DFT results

At the PBEsol+DMFT level, HgMnMg2Te4 (space group P3m1) (remark: not the ground state) shows a largest local d moment surviving at long times in the paramagnet of 4.832 μB and a maximum equal-time d-shell moment of 4.849 μB.
According to r2SCAN+SOC, GaIn4PAs4 (space group Imm2) (-1.6% uniaxial strain along [010]) has a strain energy of 1.924 meV per atom and a uniaxial normal stress (compression negative) of -1.449 GPa.
At the DFT-HSE06 level, Hf2SnZrSe8 (space group P3m1) (remark: doubtful: it includes the strain energy of another functional's geometry) shows a ΔE_f of -1.25 eV/atom.
According to MS1, half-Heusler NbCoSb (space group F-43m) has a ΔE_f of -0.27 eV/atom.
At the r2SCAN+D3(BJ) level, Al4S4BrClI2 (space group P1) (remark: doubtful) shows an orientationally averaged effective hole mass (harmonic average) of 0.731 mₑ.
According to PET-OMat-S (machine-learned potential), AuCu (space group P6/mmm) has a frequency of the lowest Γ-point optical mode (negative values denote imaginary frequencies) of -38.29 cm^-1.
At the DFT-HSE06 level, HgCd4SeTe4 (space group I-4) shows a ΔE_f of -0.56 eV/atom.
According to DFT-PBEsol, SnMn5 (space group Cmmm) (on the lattice of Mn5Ge) has a frequency of the lowest Γ-point optical mode (negative values denote imaginary frequencies) of 183.2 cm^-1.
At the DFT-PBEsol level, MoTiP (space group Pmmn) shows a ρ(300 K) of 48.1 uOhm cm.
At the r2SCAN-L level, Ga5N2PAs2 (space group R3m) shows a density of electronic states g(E) within roughly 0.2 eV on either side of the Fermi level of 0.060 states/eV per atom.
At the DFT-PBEsol level, AlMg3 (space group Pm-3m) shows a λ of 0.350 and an electron MFP at 300 K of 17.03 nm.
At the r2SCAN50 level, Pb2SrBaO6 (space group I-42m) shows a calculated E_g of 3.34 eV.
According to DFT-r2SCAN, TaScBa2O6 (space group P4/mmm) has an electron effective mass of 0.63 mₑ.
At the MACE-MPA-0 (machine-learned potential) level, Zn3HgSe2Te2 (space group R3m) (remark: without LO-TO splitting) shows a maximum zone-center phonon frequency (no LO-TO splitting) of 203 cm^-1.
At the DD-r2SCANH+SOC level, CsZnTlF4 (space group I4mm) shows a calculated E_g of 7.11 eV.
According to DFT-r2SCAN, VFeInBr6 (space group P312) (remark: not the ground state; doubtful: the run may have ended in a false, metastable or unconverged electronic or spin state) has a net magnetization of 0.74 μ_B/atom.
At the PET-OMat-S (machine-learned potential) level, Bi3In3Cd3SeS2 (space group Cm) (remark: without LO-TO splitting) shows a maximum zone-center phonon frequency (no LO-TO splitting) of 244 cm^-1.
According to DFT-PBEsol, GaIn2Zr (space group I4/mmm) has an elastic Debye temperature θ_D of 340.5 K.
At the DFT-HSE06 level, Cu2LaSi (space group R-3m) (on the lattice of LaNi2Si) (remark: without LO-TO splitting) shows a maximum zone-center phonon frequency (no LO-TO splitting) of 367 cm^-1.
According to DFT-r2SCAN, CuNiLa2 (space group Amm2) has a volume of 24.1 Å3/atom.
At the DFT-r2SCAN level, Mg2Cd3S4Se (space group Imm2) (+0.75% biaxial strain in the (001) plane) (remark: without LO-TO splitting) shows a maximum zone-center phonon frequency (no LO-TO splitting) of 366 cm^-1.
According to TASK, SnCr2FeO6 (space group R3) has a density of electronic states g(E) within roughly 0.2 eV on either side of the Fermi level of 0.489 states/eV per atom, a spin polarisation in the vicinity of the Fermi level of 100 % and a highest spin magnetic moment among all atomic sites of 3.927 μB.
According to OFR2, Zr3Pt2RhZn3 (space group P-62m) (remark: doubtful: it includes the strain energy of another functional's geometry) has a ΔE_f of -0.77 eV/atom.
At the DFT-HSE06 level, Mg2Zn2SnWO8 (space group C2/m) shows a ΔE_f of -1.94 eV/atom.
According to r2SCAN+D4, SrMg4O5 (space group C2/m) has an average electronic part of the relative permittivity of 3.219 and a directionally averaged long-wavelength refractive index of 1.794.
According to DFT-r2SCAN, Ga2In3AsSb4 (space group R3m) has a frequency of the lowest Γ-point optical mode (negative values denote imaginary frequencies) of 28.12 cm^-1.
At the DFT-r2SCAN level, Y3CuAl5 (space group P-62m) shows a crystal density of 4.234 g cm⁻³, a mean nearest-neighbour distance of 2.765 angstrom, a cell length a of 6.987 angstrom, a c-axis lattice parameter of 4.315 angstrom and a ⟨d_NN⟩ (Cu site, 9-fold coordination) of 2.757 angstrom.
At the DFT-HSE06 level, AuBa2O2Cl (space group R-3m) shows a cell length a of 4.300 angstrom, a c-axis lattice parameter of 29.31 angstrom, a crystal density of 5.722 g cm⁻³, a mean nearest-neighbour distance of 2.412 angstrom and a mean separation ⟨d⟩ between gold and its 2 closest neighbors of 1.999 angstrom.
At the PET-OMat-S (machine-learned potential) level, Ta2Hf2CN3 (space group P4mm) shows a ΔE_f of -1.30 eV/atom.
At the PBEsol+DMFT level, Ni4MgSb (space group F-43m) shows a largest local d moment surviving at long times in the paramagnet of 0.140 μB, a maximum equal-time d-shell moment of 0.986 μB and a quasiparticle mass enhancement factor m*/m_b of 1.608.
At the r2SCAN+D3(BJ)-ATM level, Ca2SiAl (space group Cmcm) (on the lattice of Ca2GaAl) shows a calculated E_g of 0.00 eV.
At the DFT-r2SCAN level, SnCd2Cs2Te4 (space group C2/m) (remark: without LO-TO splitting) shows a maximum zone-center phonon frequency (no LO-TO splitting) of 160 cm^-1.